Simulation summary

| crystal | case | theory | remark | result |
|---|---|---|---|---|
| reaction Ru(cymene)(chd)* → Ru(cyclo[C(C(CH3)2)CHCHC(CH3)CHCH])(chd)* + H* on Ru(0001) | chd: 1,3-cyclohexadiene, cymene: p-cymene | RPBE//rev-vdW-DF2 | - | Ea,app (from the gas-phase reactant) 1.48 eV |
| SiClI3(a) → SiClI2(a) + I(a) on the Si-terminated (112) face of the tetragonal polymorph of MoSi2 | - | optB88-vdW//rev-vdW-DF2 | the same calculation in rev-vdW-DF2 missed its lab check; the saddle is mainly another motion than the bond's breaking; further bonds break past the saddle | Ea,app (from the gas-phase reactant) -1.96 eV |
| the reaction HCl* → Cl* + H* on Al/Ni-terminated NiAl(110) precovered with 8.5 O per nm² | 0.94 nm² cell | RPBE//rev-vdW-DF2 | the barrier may be too high, as the path starts above the reactants' lowest state; the surface itself rearranges; the layer rearranges into a higher form than its reference, and a lower one may exist | Ea,app (from the gas-phase reactant) 0.87 eV; difference in gas-referenced transition-state energy between the covered and clean surfaces (covered − clean) 0.56 eV |
| the reaction AlH2(Me-amd)* → AlH(Me-amd)* + H* on Ir(111) | Me-amd: N,N'-dimethylacetamidinate | r2SCAN+rVV10//rev-vdW-DF2 | the same calculation in rev-vdW-DF2 missed its lab check | Ea,app (from the gas-phase reactant) -4.67 eV |